Ni3In in P63/mmc
functional: DFT-PBEsol
index of refraction n for 589 nm light: 2.208
index of refraction n for 193 nm light: 1.370
k at 193 nm: 1.848

Ag2AuIn in Fm-3m
functional: DFT (r2SCAN)
remark: doubtful
index of refraction n for 589 nm light: 1.618

AgGaS2 in I4/mcm
functional: SCAN
remark: doubtful
index of refraction n for 589 nm light: 2.944
k at 589 nm: 0.052
experiment: AgGaS2 (chalcopyrite, I-42d): refractive index = 2.32

AsAu8Cs2P3Rb2 in C222
functional: hybrid DFT (HSE06)
remark: doubtful
index of refraction n for 589 nm light: 4.081

CuNiScSn in F-43m
functional: DFT-PBEsol
remark: doubtful
index of refraction n for 589 nm light: 3.067

AgH4KTl2 in Imm2
functional: DFT (r2SCAN)
remark: doubtful: two programs disagree under PBEsol
index of refraction n for 589 nm light: 3.350

Ag3Ta in P4/mmm
functional: DFT (r2SCAN)
remark: doubtful: two programs disagree under PBEsol
index of refraction n for 589 nm light: 2.897
k at 193 nm: 1.874

Ca6P5Sb in P31m
functional: DFT (r2SCAN)
remark: doubtful
index of refraction n for 589 nm light: 3.965
k at 589 nm: 0.558